Simulation summary

crystal & symmetry & system & theory & result \\
\hline
TiTa$_2$NbCo$_8$ & No. 160 & +0.8% uniaxial strain along [0001] & r²SCAN+rVV10 & density of states within about 0.4 eV of the Fermi energy 1.082 states/eV per atom; spin polarisation in the vicinity of the Fermi level 1.91 %; largest local magnetic moment (spin contribution) 1.436 μ_B \\
In2PSb & P3m1 & - & MACE-MPA-0 (machine-learned potential) & atomic volume 31.2 A^3/atom \\
CoPt$_2$Ni & No. 166 & - & PET-OMat-S (machine-learned potential) & modulus of rigidity (Hill average) 93.57 GPa; polycrystalline Young's modulus (Hill) 243.3 GPa; c$_{11}$ 358.1 GPa; c$_{12}$ 145.7 GPa; c$_{13}$ 117.5 GPa; c$_{33}$ 351.0 GPa \\
anatase (titanium(IV) oxide) & - & +2.4% uniaxial strain along [001], other dimensions held & Buckingham (force field) & strain energy 4.106 meV per atom; uniaxial stress (+ tensile, − compressive) 4.770 GPa \\